- La4NiPt3 (Pmm2): r2SCAN ε_2^inter(0.5 eV) 35, ε_2^inter(0.75 eV) 19, ε_2^inter(1 eV) 13, ε_2^inter(1.25 eV) 12, ε_2^inter(1.5 eV) 15, ε_2^inter(2 eV) 15
- Ca3ScSe4 (P4/mmm): r2SCAN ε_2^inter(0.5 eV) 0.05, ε_2^inter(0.75 eV) 2.8, ε_2^inter(1 eV) 6.2, ε_2^inter(1.25 eV) 2.7, ε_2^inter(1.5 eV) 1.3, ε_2^inter(2 eV) 0.34
- Ni6Sn2B (Fm-3m): r2SCAN ε_2^inter(0.5 eV) 13, ε_2^inter(0.75 eV) 14, ε_2^inter(1 eV) 20, ε_2^inter(1.25 eV) 22, ε_2^inter(1.5 eV) 22, ε_2^inter(2 eV) 12
- Ca2AgSn2 (P4/mbm): r2SCAN ε_2^inter(3 eV) 8.5, ε_2^inter(5 eV) 5.4
- ScZr6In (P-6m2): r2SCAN ε_2^inter(0.5 eV) 95, ε_2^inter(0.75 eV) 76, ε_2^inter(1 eV) 56, ε_2^inter(1.25 eV) 40, ε_2^inter(1.5 eV) 29, ε_2^inter(2 eV) 24
- La3AuN (Ima2): r2SCAN+rVV10 ε_2^inter(0.5 eV) 42, ε_2^inter(0.75 eV) 33, ε_2^inter(1 eV) 28, ε_2^inter(1.25 eV) 21, ε_2^inter(1.5 eV) 17, ε_2^inter(2 eV) 15
- Ba4Pd3Ga (Pmm2): r2SCAN ε_2^inter(0.5 eV) 42, ε_2^inter(0.75 eV) 25, ε_2^inter(1 eV) 18, ε_2^inter(1.25 eV) 18, ε_2^inter(1.5 eV) 14, ε_2^inter(2 eV) 10
- SrMgRhZn (R3m): r2SCAN ε_2^inter(3 eV) 5.8, ε_2^inter(5 eV) 2.1
- CaRu4B4 (P42/nmc): r2SCAN ε_2^inter(0.5 eV) 68, ε_2^inter(0.75 eV) 29, ε_2^inter(1 eV) 27, ε_2^inter(1.25 eV) 31, ε_2^inter(1.5 eV) 33, ε_2^inter(2 eV) 22
- Ca2MgAg5 (I4/mmm): r2SCAN ε_2^inter(0.5 eV) 74, ε_2^inter(0.75 eV) 45, ε_2^inter(1 eV) 25, ε_2^inter(1.25 eV) 17, ε_2^inter(1.5 eV) 13, ε_2^inter(2 eV) 9.2
- Hf4Zr3 (P63/m): r2SCAN ε_2^inter(3 eV) 18, ε_2^inter(5 eV) 7.1
- Ba3ZrIr2O9 (P63/mmc): r2SCAN ε_2^inter(3 eV) 0.51, ε_2^inter(5 eV) 3.5